Calculated properties

DFT (r2SCAN) predicts that Ca₂Au₄GaGe₃ (P4̄m2) (pressurized to 4 GPa) (remark: doubtful: the average over energy may be far from the value at the Fermi level itself, and can even change the other way) has a DOS within ~0.2 eV of E_F of 0.372 states/eV per atom. DFT (PBEsol) predicts that TiB (Pnma) (+4.5% uniaxial strain along [100]) has a DOS within ~0.2 eV of E_F of 0.503 states/eV per atom, an energy difference ΔE with respect to the unstrained lattice of 24.37 meV per atom and a uniaxial normal stress (compression negative) of 16.45 GPa. PET-OMat-S (machine-learned potential) gives Fe2IrB3 (R32) a VRH shear modulus G of 143.2 GPa, an E_VRH of 367.8 GPa, an elastic stiffness constant C11 of 407.7 GPa, an elastic stiffness constant C12 of 184.0 GPa, an elastic stiffness constant C13 of 213.6 GPa and an elastic stiffness constant C33 of 554.8 GPa. DFT (LDA) predicts that VWGe₄ (C2/m) (-2.4% (100) biaxial strain) has a DOS within ~0.2 eV of E_F of 0.371 states/eV per atom. TASK predicts that Cd2SnS2Te (P-3m1) (on the lattice of Pb2SnS2Te) has a calculated energy band gap of 0.43 eV. DFT (r2SCAN) predicts that AuAlSe₂ (R3̄m) has a hole conductivity effective mass (directional harmonic mean) of 0.507 mₑ, a VRH shear modulus G of 22.78 GPa, an E_VRH of 61.59 GPa, an elastic stiffness constant C11 of 94.93 GPa and an elastic stiffness constant C12 of 30.89 GPa. hybrid DFT (HSE06) predicts that Sr₃Ta₂TiO₉ (P3̄m1) (-2.4% axial strain in the [112̄0] direction) has a DOS within ~0.4 eV of E_F of 0.193 states/eV per atom, an energy difference ΔE with respect to the unstrained lattice of 5.397 meV per atom and a uniaxial normal stress (compression negative) of -5.769 GPa. DFT (PBEsol) predicts that LaBi (P4/mmm) has an average volume per atom of 30.9 A^3/atom.